Si4GeC3 (space group P-43m), -0.8% biaxial strain in the (001) plane
functional: PBEsol
minimum optical phonon frequency ω_min at the Γ point (imaginary modes negative): 196.6 cm⁻¹